crystal & system & functional & remark & titanium-nitrogen distance in the activated complex (bond being broken) [angstrom] & transition-state imaginary-mode wavenumber with immobile slab atoms, sign dropped [cm-1] & transition-state net Bader charge of the adsorbate [e] & zero-point energy correction to the forward activation energy [eV] \\
\hline
the reaction Ti(N(CH3)2)2Cl2* → Ti(N(CH3)2)Cl2* + N(CH3)2* on Al-terminated γ-TiAl(110) precovered with 3.7 N(CH3)2 per nm² & 1.37 nm² cell & rev-vdW-DF2 & the layer rearranges into a higher form than its reference, and a lower one may exist & 2.89 & 52 & -1.93 & 0.11 \\